DFT results

With HSE06, we obtain for F replacing O in double perovskite Ba2ScTaO6 in Fm-3m (remark: further charges may be stable) an ε(1+/0) − Ev of 4.66 eV and an Ec − ε(1+/0) of 0.00 eV.
With r²SCAN+rVV10 with HSE06 band edges, we obtain for Li replacing Hg in Hg(NO3)(OH) in P21/c an ε(0/1-) − Ev of 1.45 eV and an Ec − ε(0/1-) of 2.34 eV.